Simulation summary

Within LAK on r²SCAN geometries, an O atom (bonded to 4 Zn at 1.92 to 1.97 Å) in amorphous Ga-Zn oxide (Ga:Zn = 1:5) (defect-free, quenched sample 2) (remark: such values missed their lab check; a learned potential made the glass; the sign means little, as η is near 1) is found to have an oxygen-17 quadrupolar coupling C_Q of 1.63 MHz.